the NiAgCu$_2$(11$\bar{2}$0) surface [R3m] (film thickness 3.9 Å) was studied in GGA-PBEsol (remark: doubtful), where its near-E$_F$ spin polarization equals -48.82 %.
Within HSEsol, the CaCoMnGe$_2$(100) surface [I$\bar{4}$m2] (film thickness 5.9 Å) (remark: doubtful) is found to have a near-E$_F$ spin polarization of 44.50 %.
A Ga atom occupying an Au lattice site (13-fold site) in Ni$_3$Au$_4$ [I4/mmm] (sublattice concentration 1/20) was studied in optPBE-vdW (remark: doubtful), where its near-E$_F$ spin polarization equals -18.99 %.
Within r²SCAN+rVV10, Ca$_6$FeN$_5$ [P6$_3$/mcm] is found to have a near-E$_F$ spin polarization of 99.61 % and a highest spin magnetic moment among all atomic sites of 2.286 μB.
Zr$_2$VSe$_6$ [R$\bar{3}$] was studied in r²SCAN+D3(BJ), where its near-E$_F$ spin polarization equals 71.67 % and its highest spin magnetic moment among all atomic sites equals 1.469 μB.
Within HISS, the (110) surface of MgSc2Co [P4/mmm] (6.6 Å film) is found to have a near-E$_F$ spin polarization of -4.37 % and a highest spin magnetic moment among all atomic sites of 1.673 μB.
Within LDA, the (110) surface of MnRh2Ga [Fm-3m] (4.2 Å film) is found to have a near-E$_F$ spin polarization of 38.16 % and a highest spin magnetic moment among all atomic sites of 3.923 μB.
A vanadium atom occupying a Ge lattice site in Cu$_2$GeTe$_3$ [Cm] (sublattice concentration 1/5) was studied in r²SCAN, where its near-E$_F$ spin polarization equals 4.29 %, its total magnetization of the cell equals 1.94 μB and its highest spin magnetic moment among all atomic sites equals 2.098 μB.
MnAu$_{12}$Ag$_3$ [P4/mmm] was studied in r²SCAN, where its near-E$_F$ spin polarization equals -6.80 % and its highest spin magnetic moment among all atomic sites equals 4.465 μB.
the FePt$_2$Zn(110) surface [P4/mmm] (film thickness 7.8 Å) was studied in HSE (remark: doubtful), where its near-E$_F$ spin polarization equals -43.77 %.
A Mo atom occupying a Ta lattice site in Ba$_2$TiTaO$_6$ [Fm$\bar{3}$m] (sublattice concentration 1/4) was studied in HSE (remark: doubtful), where its near-E$_F$ spin polarization equals 90.82 % and its total magnetization of the cell equals 5 μB.
The (100) surface of Mn4GaAl [Cmmm] (5.8 Å film) was studied in HISS (remark: doubtful), where its near-E$_F$ spin polarization equals 21.10 %.
The (001) surface of FeCoNi [Pnma] (11.2 Å film) was studied in r²SCAN (remark: doubtful: the cells may differ in a second way, such as a distortion that only some of them made, so their differences needn't come from the stated change), where its near-E$_F$ spin polarization equals -48.81 % and its highest spin magnetic moment among all atomic sites equals 3.230 μB.
Within r²SCAN+rVV10, a neutral Ta vacancy (next to 4 Co and 8 Ru) in Ta2Ru5Co [P4/mmm] (32-atom cell) is found to have a near-E$_F$ spin polarization of -8.15 % and a highest spin magnetic moment among all atomic sites of 1.727 μB.
The (110) surface of MnPd2Sn [Fm-3m] (8.9 Å film) was studied in HSE (remark: doubtful), where its near-E$_F$ spin polarization equals -2.28 %.
the CoPtCu$_2$(110) surface [P4mm] (film thickness 3.8 Å) was studied in HISS (remark: doubtful), where its near-E$_F$ spin polarization equals -13.67 %.
Within MS-B86bl, Sn substituting for Ti (site 1 of 2) in HfTi2VN4 [P4mm] (1 in 8) is found to have a near-E$_F$ spin polarization of 18.68 %, a total magnetization of the cell of 7.322 μB and a highest spin magnetic moment among all atomic sites of 1.757 μB.
Within GGA-PBEsol, TbB$_{12}$ [Fm$\bar{3}$m] (remark: doubtful: differences from other cells or methods may come from unequal k-meshes, smearings or other settings) is found to have a near-E$_F$ spin polarization of -81.76 %.
Mg$_2$CeSi$_2$ [P4/mmm] was studied in GGA-PBEsol, where its near-E$_F$ spin polarization equals 37.70 %, its G$_{Hill}$ equals 54.73 GPa, its isotropic Young's modulus in the Voigt–Reuss–Hill (VRH) scheme equals 130.7 GPa, its elastic stiffness constant C$_{11}$ equals 129.6 GPa, its elastic stiffness constant C$_{12}$ equals 41.17 GPa and its elastic stiffness constant C$_{13}$ equals 33.32 GPa.
A neutral Ga-site vacancy in EuGaGe [P6$_3$/mmc] (cell size N$_{atoms}$ = 36) was studied in r²SCAN, where its near-E$_F$ spin polarization equals 86.53 %, its total magnetization of the cell equals 83.77 μB and its highest spin magnetic moment among all atomic sites equals 6.867 μB.
Within GGA-PBEsol, a neutral Ag-site vacancy (site 2 of 2) in Ag$_3$Ni$_3$TeO$_8$ [C2/m] (cell size N$_{atoms}$ = 30) (remark: doubtful: the average over energy may be far from the value at the Fermi level itself, and can even change the other way) is found to have a near-E$_F$ spin polarization of 81.56 %.
A vanadium atom occupying a Pt lattice site (site 2 of 2) in ordered HfPtSe$_{1.5}$Te$_{2.5}$ [P1] (sublattice concentration 1/4) was studied in rVV10, where its near-E$_F$ spin polarization equals 28.29 %.
An Al atom occupying an Os lattice site in Li$_2$OsCl$_6$ [R$\bar{3}$] (sublattice concentration 1/4) was studied in r²SCAN+D3(BJ), where its near-E$_F$ spin polarization equals -98.58 %, its total magnetization of the cell equals 7 μB and its highest spin magnetic moment among all atomic sites equals 1.493 μB.
Within r²SCAN, Fe$_3$CoP$_4$ [Pm] (remark: doubtful: the average over energy may be far from the value at the Fermi level itself, and can even change the other way) is found to have a near-E$_F$ spin polarization of -10.83 %.
the CoPtPdNi(100) surface [I$\bar{4}$m2] (film thickness 5.6 Å) was studied in HSE (remark: doubtful), where its near-E$_F$ spin polarization equals -30.39 %.
A Pt atom occupying an Ir lattice site in TiIrCoAl [F$\bar{4}$3m] (sublattice concentration 1/8) was studied in GGA-PBEsol (remark: doubtful: the average over energy may be far from the value at the Fermi level itself, and can even change the other way), where its near-E$_F$ spin polarization equals 28.18 %.
Within GGA-PBEsol, the CrNi$_5$(101) surface [P4/mmm] (film thickness 9.5 Å) (remark: doubtful) is found to have a near-E$_F$ spin polarization of -48.55 %.
Within HSE, a (110) slab of Hf$_2$Au$_3$Cu (~7 Å thick, outermost Au replaced by Hg) (remark: doubtful: the run may have ended in a false, metastable or unconverged electronic or spin state) is found to have a near-E$_F$ spin polarization of -17.54 % and a highest spin magnetic moment among all atomic sites of 0.481 μB.
Cu substituting for Fe in Ba3Fe2InO9 [P-3m1] (1 in 4) was studied in r²SCAN (remark: doubtful), where its near-E$_F$ spin polarization equals -20.54 % and its total magnetization of the cell equals 11.62 μB.
A (010) slab of MnB$_4$ (~11 Å thick, outermost B replaced by C) was studied in r²SCAN, where its near-E$_F$ spin polarization equals -0.24 % and its highest spin magnetic moment among all atomic sites equals 1.744 μB.
the Fe$_4$ZnGa(110) surface [C2/m] (film thickness 14.0 Å) was studied in BEEF-vdW (remark: doubtful), where its near-E$_F$ spin polarization equals -25.91 %.
The (101) surface of Hf5Fe4Al [P4/mmm] (12.2 Å film) was studied in GGA-PBEsol (remark: doubtful), where its near-E$_F$ spin polarization equals -1.93 %.